First-principles data

[DFT (r2SCAN)] Tl2InTaS5 (I4/mmm, No. 139): ΔEf = -0.7 eV atom⁻¹
[DFT (r2SCAN)] Cu2ZrRuO6 (C2/m): D_calc = 5.60 g/cc, energy above the convex hull of competing phases = 315 meV per atom, cohesive energy = 5.16 eV atom⁻¹, total density of states (TDOS) at EF = 0.43 per eV per atom
[DFT (r2SCAN)] Zr4PtGa3 (Imm2, No. 44), (1 1 4) face: surface energy σ = 1.8 J m⁻²
[r²SCAN+rVV10] As2Te2Se (R-3m, No. 166): bulk modulus K = 36 GPa
[DFT (r2SCAN)] CsMg(BF4)3 (R-3c, No. 167): ΔEf = -3.3 eV atom⁻¹
[r²SCAN+U] Bi2CoMnO6 (C2/c, No. 15): calculated energy gap = 1.3 eV
[r²SCAN+rVV10] GaGeSb (Pmma, No. 51): shear elastic modulus = 30 GPa, Young modulus = 77 GPa
[r²SCAN+rVV10] Al2Se3 (dialuminum triselenide) (R3m, No. 160): magnetic moment per atom = 0.0 Bohr magnetons per atom
[r²SCAN+rVV10] ZrRuF8 (P-1, No. 2), spin-unpolarized: ΔEf = -2.9 eV atom⁻¹
[DFT-PBEsol] Ti4GaB6 (Cmmm, No. 65): shear elastic modulus = 192.6 GPa, Young modulus = 448 GPa
[DFT (r2SCAN)] Lu2AlWN5 (P4/nmm, No. 129), spin-unpolarized: atomic volume = 13 A^3/atom
[DFT (r2SCAN)] Fe9BeAl17 (P4/mmm, No. 123): magnetic moment per atom = 0.0 Bohr magnetons per atom